Computed values

PBEsol ΔSCF on r2SCAN+rVV10 geometries predicts that a C atom (in C3H8ClOSi; bonded to 2 H and 2 C) of the adsorbed product of the step O-Si(nPr)Cl2* + H2O → O-Si(nPr)Cl(OH)* + HCl (earlier: Si(nPr)Cl3 binds at O-H and loses Cl as HCl) on amorphous SiO2 surface with OH at an areal density of 4.1 nm⁻² (coverage 0.69 per nm²) (remark: not checked against measurements; one small patch, and a learned potential made the glass; the surface is metastable, as it has a lower form; the product may have lower forms) has a core-level C 1s binding-energy shift (relative to C bonded to 2 H and 2 C in gaseous Si(nPr)Cl3) of -0.70 eV.